Calculated properties

PBEsol run on InGa4P2Sb3 (R3m) finished: mean density of states in a window of roughly ±0.2 eV centred on E_F = 0.034 states/eV per atom
PBE run on CdZnO2 (P4/mmm), on the lattice of MgZnO2 (remark: doubtful) finished: mean density of states in a window of roughly ±0.2 eV centred on E_F = 0.024 states/eV per atom
r2SCAN+rVV10 run on ZrMoCN (P3m1), -1.5% uniaxial strain along [0001] finished: mean density of states in a window of roughly ±0.2 eV centred on E_F = 0.637 states/eV per atom, mean carrier speed at the Fermi energy = 3.182 10⁵ m/s
LDA run on D023 ZrAl3 finished: mean density of states in a window of roughly ±0.2 eV centred on E_F = 0.267 states/eV per atom